Computed values

When H bound to the Nb vacancy in niobium diboride [P6/mmm] (H next to 1 B, including the vacancy's formation, H taken from H2 gas, removed Nb referred to the pure element) is calculated with r2SCAN+rVV10 on rescaled r2SCAN geometries (remark: not checked against measurements; the real crystal is probably full of vacancies, unlike this ideal one), the solution energy (without zero-point energy) is 2.73 eV and the solution energy (with zero-point energy from r2SCAN) is 2.79 eV.

When the recoil ejection of F from the surface of fluorinated (-111)-oriented surface of monoclinic-phase ZrO2 with fluorine at 18.0 atoms per square nanometre (kick along the outward normal to the F atom, which has 1 F-Zr bond to the surface and is outermost, 1.33 nm² cell at 0 K) is calculated with r2SCAN molecular dynamics (remark: not checked against measurements; from the kinematics of one elastic head-on hit from behind, so not a sputtering threshold), the minimum He ion energy to give the threshold recoil is 12.3 eV, the minimum Ne ion energy to give the threshold recoil is 7.09 eV, the minimum Ar ion energy to give the threshold recoil is 8.10 eV, the minimum Kr ion energy to give the threshold recoil is 11.7 eV, the minimum Xe ion energy to give the threshold recoil is 16.0 eV and the minimum electron energy to give the threshold recoil is 58.0 keV.